optB86b-vdW gives a bilayer of α-In2Se3-type Al2Se3 (fourfold side down) in AbBcA CbBaC stacking (stacking written from the bottom layer up, anion sites capitalized) (remark: not checked against measurements; rough, as the gap is nearly or fully closed; sensitive to the choice of valence shells) an energy above the AbBcA BaAcB stacking of 1.91 meV per unit cell and a vertical distance between the nearest atomic planes of adjacent layers of 3.266 angstrom.